Calculated properties

Compound & Symmetry & System & Method & ⟨d(Si–Ga)⟩ (defect Si, 4 neighbors, 64-site cell, 1 k-point) [Å] \\
\hline
zinc-blende GaAs & F-43m & defect pair of a Si dopant on an As site and a Se dopant on an As site, q = 0, point group Cs & HSE06 at r2SCAN's lattice & 2.372 \\